Simulation summary

1. P4SO6 (P21/c), at 1 GPa: HSE06+D3(BJ) (remark: without LO-TO splitting) top zone-centre optical mode 1017 cm^-1
2. potassium tetratitanate (C2/m), under 12 GPa pressure: r²SCAN (remark: doubtful) electron band mass 2.45 m₀